Compound & Symmetry & System & Theory & Remark & Change in relaxed cleavage energy per hafnium atom (energy of segregation from the crystal to the cleaved surface, negative means embrittlement) [eV] & Relative change in relaxed work of separation with respect to the pure crystal [%] \\
\hline
Cu & Fm-3m & cleavage through a sheet of Hf on Cu sites in the (100) plane, 3.92 Hf per nm² or 1 per 4 primitive cells of the plane, neutral cell, cut between atomic planes 1.79 Å apart & r²SCAN+rVV10 on r²SCAN geometries & the same calculation in r2SCAN missed its lab check & -0.12 & -1.8 \\